Calculated properties

r2SCAN+U gives Cu2MgMn4(PO4)6 (space group P1, No. 1) an effective valence band density of states (300 K) of 2.3e+20 per cm³, an energy separation to the next valence band of the same spin of 0.04 eV and an E_VBM − E_VBM(opposite spin) of 0.35 eV.